optB88-vdW//rev-vdW-DF2 run on reaction cyclo[CH(SiCl)CHCHCHCH]* → cyclo[CH(Si)CHCHCHCH]* + Cl* on Si/Ti-terminated C54-TiSi2(131) (axes a < b < c) (remark: the same calculation in rev-vdW-DF2 missed its lab check; the barrier may be too low, as DFT didn't follow the whole path) finished: activation barrier relative to the adsorbed reactant = 0.39 eV
r²SCAN+rVV10//rev-vdW-DF2 run on reaction CCHC* → CHC* + C* on Ru(0001) precovered with 3.9 CN per nm², 1.02 nm² cell (remark: the same calculation in rev-vdW-DF2 missed its lab check on clean surfaces' barriers; the layer rearranges into a higher form than its reference, and a lower one may exist) finished: activation barrier relative to the adsorbed reactant = 1.10 eV
rev-vdW-DF2 run on the reaction CH3N(C)CH2CH2N(C)CH2* → CH3N(C)CH2CH2NC* + CH2* on Al/Co-terminated CoAl(110) (remark: this method missed its lab check) finished: activation barrier relative to the adsorbed reactant = 0.84 eV
rev-vdW-DF2 run on CH3C* → CH2C* + H* on Rh(211) (remark: this method missed its lab check) finished: activation barrier relative to the adsorbed reactant = 0.68 eV
optB88-vdW//rev-vdW-DF2 run on the reaction SiBrCl* → SiCl* + Br* on Si-terminated tetragonal MoSi2(112) (remark: the same calculation in rev-vdW-DF2 missed its lab check) finished: activation barrier relative to the adsorbed reactant = 0.18 eV
r²SCAN+rVV10//rev-vdW-DF2 run on the reaction CH3C(CH2)OH* → CH3C(CH)OH* + H* on Si-terminated CoSi2(111) (remark: the same calculation in rev-vdW-DF2 missed its lab check) finished: activation barrier relative to the adsorbed reactant = 0.40 eV, transition-state energy relative to the gas-phase reactant = -0.58 eV
rev-vdW-DF2 run on the reaction Mo(NH)Br4* → Mo(NH)Br3* + Br* on Mo/N-terminated β-Mo2N(001) (remark: this method missed its lab check) finished: activation barrier relative to the adsorbed reactant = 0.29 eV
optB88-vdW//rev-vdW-DF2 run on bond scission in adsorbed CCCC to give 2 C2* on Mo(110) (remark: the same calculation in rev-vdW-DF2 missed its lab check) finished: activation barrier relative to the adsorbed reactant = 0.54 eV
optB88-vdW//rev-vdW-DF2 run on reaction (Cp)* → cyclo[CCHCHCHCH]* + H* on Al-terminated θ-CuAl2(001) (remark: the same calculation in rev-vdW-DF2 missed its lab check; a much lower path may exist) finished: activation barrier relative to the adsorbed reactant = 1.34 eV
RPBE//rev-vdW-DF2 run on the reaction PF2* → PF* + F* on Co(0001) finished: activation barrier relative to the adsorbed reactant = 0.88 eV
r²SCAN+rVV10//rev-vdW-DF2 run on scission of surface-bound CHC into surface-bound CH and a carbon adatom on the Al/Sc termination of Al3Sc(111) (remark: the same calculation in rev-vdW-DF2 missed its lab check) finished: activation barrier relative to the adsorbed reactant = 1.29 eV
RPBE//rev-vdW-DF2 run on dissociation step *CH3C(C)CH → *CH3CC + *CH on the (111) facet of Ni finished: activation barrier relative to the adsorbed reactant = 1.04 eV
rev-vdW-DF2 run on SiH2F2* → SiHF2* + H* on the Si-terminated TaSi2(10-12) surface (remark: this method missed its lab check) finished: activation barrier relative to the adsorbed reactant = 0.09 eV, transition-state energy relative to the gas-phase reactant = -0.72 eV
RPBE//rev-vdW-DF2 run on the reaction SiF2N(CH3)2* → N(CH3)2* + SiF2* on Si-terminated Mo3Si(110) finished: activation barrier relative to the adsorbed reactant = 0.87 eV
r²SCAN+rVV10//rev-vdW-DF2 run on Ti(N(CH3)2)3(ad) → Ti(N(CH3)2)2(ad) + N(CH3)2(ad) on Al3Ti(110) (Al-terminated) (remark: the same calculation in rev-vdW-DF2 missed its lab check; the program warned about an electronic state) finished: activation barrier relative to the adsorbed reactant = 1.05 eV
rev-vdW-DF2 run on dissociation step *Al(C2H5)Cl → *AlCl + *C2H5 on the (110) facet of RhAl terminated by both Al and Rh (remark: this method missed its lab check) finished: activation barrier relative to the adsorbed reactant = 0.53 eV
rev-vdW-DF2 run on elementary step SiH3Cl* → SiH2Cl* + H* on the Ru/Si-terminated (110) surface of RuSi in the CsCl structure type (remark: this method missed its lab check; it probably has a faster way to split) finished: activation barrier relative to the adsorbed reactant = 0.33 eV, transition-state energy relative to the gas-phase reactant = -1.35 eV
optB88-vdW//rev-vdW-DF2 run on the reaction CHNH* → CH* + NH* on Hf/N-terminated HfN(100) (remark: the same calculation in rev-vdW-DF2 missed its lab check; the program warned about an electronic state; a much lower path may exist) finished: activation barrier relative to the adsorbed reactant = 2.11 eV
r²SCAN+rVV10//rev-vdW-DF2 run on the reaction CH3CHCH* → CH3CCH* + H* on Si-terminated NiSi2(111) (remark: the same calculation in rev-vdW-DF2 missed its lab check) finished: activation barrier relative to the adsorbed reactant = 1.47 eV
RPBE//rev-vdW-DF2 run on C2H5* → C2H4* + H* on Pt(111) finished: activation barrier relative to the adsorbed reactant = 0.82 eV
rev-vdW-DF2 run on reaction Ir(C2H4)2(Cp)* → Ir(C2H4)(Cp)* + C2H4* on Al/Ir-terminated IrAl(110) (remark: this method missed its lab check; only an estimate, as no saddle converged) finished: activation barrier relative to the adsorbed reactant = 2.06 eV, transition-state energy relative to the gas-phase reactant = 1.39 eV
RPBE//rev-vdW-DF2 run on reaction SiFN(CH3)2(a) → SiN(CH3)2(a) + F(a) on IrSi(011), Si termination, b < a < c axis convention finished: activation barrier relative to the adsorbed reactant = 0.69 eV
r²SCAN+rVV10//rev-vdW-DF2 run on reaction Al(N(CH3)2)2(iPr-amd)* → Al(N(CH3)2)2* + iPr-amd* on Al/Ni-terminated NiAl(110), iPr-amd: N,N'-diisopropylacetamidinate (remark: the same calculation in rev-vdW-DF2 missed its lab check; the barrier may be too low, as DFT didn't follow the whole path) finished: activation barrier relative to the adsorbed reactant = 0.65 eV, transition-state energy relative to the gas-phase reactant = -1.52 eV
RPBE//rev-vdW-DF2 run on CH3C(O)N* → CH3CN* + O* on Cu(111) finished: activation barrier relative to the adsorbed reactant = 1.13 eV